Simulation summary

[DD-PBE0 on HSE06 geometries] monoclinic ZrO₂, (Cl(O)–C(O)) defect complex, charge -2, spin 1/2, on the O site with 4 Zr at a mean 2.21 Å and the O site with 3 Zr at a mean 2.09 Å, about C1 symmetry, nucleus: Zr with 7 O at 2.06 to 2.28 Å, 3.11 Å from the atom with the most spin (remark: hardly checked against measurements for such a metal; the orbital term is left out, and may be large; the isotropic part lacks core polarization): b(⁹¹Zr) (axial hf coupling, A∥ = a + 2b) = -7.24 MHz
[PBEsol on HSE06 geometries] zircon (ZrSiO₄), Al(Si) center, charge +1, spin 1, about C2 symmetry, nucleus: Zr with 8 O at 2.06 to 2.30 Å, 2.22 Å from the atom with the most spin, mean of 2 alike (remark: a lower, rearranged state exists; not a gapped ground state in this method; the isotropic part lacks core polarization): b(⁹¹Zr) (axial hf coupling, A∥ = a + 2b) = 0.14 MHz
[DD-PBE0 on HSE06 geometries] HfZrO4 in Pc, La on Hf's site next to Ta on Hf's site, polar orthorhombic phase, Hf and Zr in alternate (001) planes, charge -1, spin 1/2, about C1 symmetry, nucleus: Zr with 7 O at 2.04 to 2.26 Å, 3.45 Å from the atom with the most spin (remark: hardly checked against measurements for such a metal; the isotropic part lacks core polarization): b(⁹¹Zr) (axial hf coupling, A∥ = a + 2b) = -0.48 MHz
[HSE06 hybrid DFT] wurtzite AlN in P63mc, Zr on Al's site next to a vacancy of Al, charge 0, spin 1, about Cs symmetry, nucleus: Zr with 5 N at 1.95 to 2.57 Å, part of the defect, 4.27 Å from the atom with the most spin (remark: the isotropic part lacks core polarization): b(⁹¹Zr) (axial hf coupling, A∥ = a + 2b) = -0.24 MHz